Computed values

Task: estimate the DFT (r2SCAN) result for Ge on Y's site next to Si on Y's site in cubic Y2O3 in Ia-3 (charge 0, on the Y site with 6 O at 2.25 to 2.33 Å and the Y site with 6 O at 2.28 Å) (remark: such values missed their lab check).
Answer: O 1s EB(defective) − EB(pristine) in the initial-state picture for an atom 1.6 Å from the defect centre 0.05 eV, O 1s EB(defective) − EB(pristine) in the initial-state picture for an atom 1.7 Å from the defect centre 0.05 eV, O 1s EB(defective) − EB(pristine) in the initial-state picture for an atom 2.4 Å from the defect centre 0.83 eV, O 1s EB(defective) − EB(pristine) in the initial-state picture for an atom 2.6 Å from the defect centre 0.62 eV, O 1s EB(defective) − EB(pristine) in the initial-state picture for an atom 3.0 Å from the defect centre 0.26 eV and O 1s EB(defective) − EB(pristine) in the initial-state picture for an atom 3.3 Å from the defect centre -0.68 eV

Task: estimate the DFT (r2SCAN) result for the Al_{Zr}–La_{Hf} center in HfZrO4 in Pc (polar orthorhombic, layer-by-layer Hf/Zr ordering on (001), defect charge -2) (remark: such values missed their lab check).
Answer: O 1s BE shift vs. defect-free bulk in the initial-state approximation (single atom 3.1 Å from the defect centre, 2nd highest in value of 3 environments at this distance) -0.43 eV, initial-state O 1s core-level binding-energy shift relative to the perfect crystal (single atom 3.1 Å from the defect center, highest value among 3 inequivalent sites at that distance) -0.35 eV, O 1s EB(defective) − EB(pristine) in the initial-state picture for an atom 3.2 Å from the defect centre -0.51 eV, O 1s EB(defective) − EB(pristine) in the initial-state picture for an atom 3.4 Å from the defect centre -0.38 eV, O 1s EB(defective) − EB(pristine) in the initial-state picture for an atom 3.6 Å from the defect centre -0.24 eV and O 1s EB(defective) − EB(pristine) in the initial-state picture for an atom 4.0 Å from the defect centre -0.36 eV

Q: What does DFT (r2SCAN) give for the Ga_{Zr}–Ge_{Zr} center in m-ZrO2 (defect charge of -3) (remark: such values missed their lab check)?
A: The O 1s EB(defective) − EB(pristine) in the initial-state picture for an atom 4.4 Å from the defect centre is -0.87 eV.

Q: What does DFT (r2SCAN) give for the point defect Ta_{Ti} in rutile TiO2 in P42/mnm (defect charge of +1) (remark: such values missed their lab check)?
A: The O 1s core-electron binding energy shift ΔCEBE referenced to defect-free bulk (initial-state model, mean of 6 atoms at a distance of 2.0 Å from the defect centre) is 0.07 eV, the O 1s core-electron binding energy shift ΔCEBE referenced to defect-free bulk (initial-state model, mean of 6 atoms at a distance of 3.5 Å from the defect centre) is -0.06 eV, the O 1s EB(defective) − EB(pristine) in the initial-state picture for an atom 3.6 Å from the defect centre is -0.05 eV and the O 1s core-electron binding energy shift ΔCEBE referenced to defect-free bulk (initial-state model, mean of 3 atoms at a distance of 4.6 Å from the defect centre) is 0.07 eV.

Task: estimate the DFT (r2SCAN) result for the N_{O}–Cu_{i} center in α-Al2O3 (defect charge of 0) (remark: such values missed their lab check).
Answer: O 1s EB(defective) − EB(pristine) in the initial-state picture for an atom 2.3 Å from the defect centre 0.20 eV, oxygen 1s initial-state chemical shift in binding energy, referenced to the perfect lattice and averaged over the 2 atoms in the lower-valued of 2 distinct sets lying 2.4 Å from the centre of the defect 0.12 eV, initial-state ΔEB(O 1s) w.r.t. perfect crystal (one atom at r = 2.4 Å from defect center, higher-valued of 2 site types at this r) 0.20 eV, O 1s binding energy shift from the defect-free crystal in the initial-state approximation, for one atom 2.8 Å from the defect centre (lower value of 2 site types at this distance) -0.21 eV, initial-state ΔEB(O 1s) w.r.t. perfect crystal (one atom at r = 2.8 Å from defect center, higher-valued of 2 site types at this r) -0.12 eV and O 1s EB(defective) − EB(pristine) in the initial-state picture for an atom 3.0 Å from the defect centre 0.02 eV

Task: estimate the DFT (r2SCAN) result for Ba on Hf's site next to N on O's site in monoclinic HfO2 in P21/c (charge +3, on the O site with 3 Hf at 2.04 to 2.14 Å) (remark: such values missed their lab check).
Answer: initial-state ΔEB(O 1s) w.r.t. perfect crystal (one atom at r = 3.2 Å from defect center, higher-valued of 2 site types at this r) 1.40 eV, O 1s EB(defective) − EB(pristine) in the initial-state picture for an atom 3.3 Å from the defect centre 0.84 eV, O 1s EB(defective) − EB(pristine) in the initial-state picture for an atom 3.7 Å from the defect centre 0.84 eV, O 1s core-electron binding energy shift ΔCEBE referenced to defect-free bulk (initial-state model, mean of 2 atoms at a distance of 4.2 Å from the defect centre) 0.49 eV, O 1s EB(defective) − EB(pristine) in the initial-state picture for an atom 4.6 Å from the defect centre 1.08 eV and O 1s EB(defective) − EB(pristine) in the initial-state picture for an atom 5.4 Å from the defect centre 0.86 eV